DFT results

Crystal; Symmetry; Case; Functional; Remark; Result
Ca2NiO4; No. 139; AFM stacking of FM (001) layers; GGA-PBEsol; -; "DOS within ~0.4 eV of E_F 0.897 states/eV per atom; maximum local spin moment 0.141 μB; total energy minus that of the run with ferromagnetic starting moments -4.49 meV per Ni atom"
Ag6SeO6; R-3; -1% biaxial strain in the (11-20) plane; PET-OMat-S (machine-learned potential); -; "strain energy 0.678 meV per atom; mean biaxial stress (tension positive) -0.735 GPa"
CO2; No. 136; 1 GPa; HSE06+D3; -; calculated band-gap energy 8.37 eV
Ag2CdSnTe4; No. 121; +2% [001] uniaxial strain, lateral dimensions fixed; r²SCAN; -; "onset of the high-absorption region (α ≥ 10/μm) 1.139 eV; R at 589 nm 25.93 %; refractive index n (λ = 589 nm) 2.872; Im(ñ) at 589 nm 0.719; refractive index n (λ = 193 nm) 1.501; Im(ñ) at 193 nm 2.062"
YTaN2O; No. 154; -; MACE-MPA-0 (machine-learned potential); -; E_f -1.94 eV/atom
Sr2CuMn3P4; P-4m2; -; r²SCAN; -; mean atomic volume 19.0 Å^3/atom
phenanthrene (C14H10); -; 2 GPa; r²SCAN+rVV10; doubtful; electron effective mass m* 2.35 mₑ
AsAl2CNO; No. 166; -; MACE-MPA-0+D3(BJ) (machine-learned potential); -; mean atomic volume 11.4 Å^3/atom
CrPd2O6; No. 12; AFM stacking of FM (001) layers; rev-vdW-DF2; -; calculated band-gap energy 0.00 eV
Hf3TiC2S2; No. 187; -; DFT-LDA; doubtful: it includes the strain energy of another functional's geometry; E_f -1.56 eV/atom
Sc4Fe3Pd; Cmmm; on the lattice of Sc4Ru3Pd; r²SCAN; -; "avg. NN distance r_NN 2.738 angstrom; ⟨d⟩ from the Fe site to its 8 NNs 2.779 angstrom"
Be2Pb5S5Se2; No. 8; -; SevenNet-l3i5 (machine-learned potential); -; E_f -0.56 eV/atom